Simulation summary

| Formula | Theory | Remark | Minimum V–W distance for defect charge +1 [Å] | V Bader charge, charge state +1 [e] | Minimum V–W distance for defect charge 0 [Å] | V Bader charge, charge state 0 [e] | Minimum V–W distance for defect charge -1 [Å] | V Bader charge, charge state -1 [e] |
|---|---|---|---|---|---|---|---|---|
| vanadium substituent on the Se sublattice of unsupported monolayer 2H-WSe2 | HSE06 | such sites, shapes and spins missed their lab check | 2.63 | 0.95 | 2.62 | 0.89 | 2.63 | 0.83 |